Simulation summary

Crystal & Symmetry & Case & Functional & Remark & Result \\
\hline
amorphous In-Ga-Zn oxide (In:Ga:Zn = 1:1:2) & - & Zn atom (bonded to 4 O; 3.58 Å from the defect) at an O vacancy (charge 0; the missing O was bonded to 2 In and 2 Zn; nearest metals Zn at 1.7 Å, In at 1.8 Å, In at 2.5 Å, Zn at 2.6 Å and Zn at 3.5 Å) & r2SCAN meta-GGA & such values missed their lab check; a learned potential made the glass; the sign means little, as η is near 1 & ⁶⁷Zn quadrupole coupling constant (C_Q) 20.2 MHz; asymmetry ηQ of the quadrupole coupling tensor 0.96 \\
cyclo[C(C(CH₂)₂)CH(O)CHC(CH)CHCH]_ad + O_ad → cyclo[C(C(CH₂)₂)CH(O)CHC(C)CHCH]_ad + OH_ad on the (0001) surface of Ru & - & - & RPBE//rev-vdW-DF2 & not checked against measurements & reaction energy at infinite separation of the adsorbed species 0.44 eV \\
zinc-blende GaAs & F4̄3m & complex formed by Si incorporated on the Ga sublattice and an As monovacancy, total spin moment of 1 μB in the +1 charge state and 0 μB in the 0 charge state & HSE06 hybrid DFT & one charge is never the lowest (negative U); from an extrapolated curve; such barriers missed their lab check, and real ones can be far lower & ΔEb for electron capture, q = +1 (classical, from potential energy curves along the configuration coordinate) 0.38 eV; classical barrier to hole trapping by the defect in charge state 0, from configuration-coordinate curves 0.00 eV \\
dipolar dissociation (DD) channel e⁻ + TaOI → I⁻ + [TaO]⁺ + e⁻ (gas phase) & - & - & ωB97M-V//ωB97X-D3(BJ) & not checked against measurements; a ground state's spin is unsure & thermochemical threshold at 0 K 7.89 eV \\